Simulation summary

| compound | symmetry | case | method | remark | net spin magnetisation per cell [μB] | largest atomic spin magnetic moment [μB] |
|---|---|---|---|---|---|---|
| Ba2LaRuO6 | P-1 | Sc substituting for Ba, 1 in 6 | TM | not the ground state | 8 | 1.872 |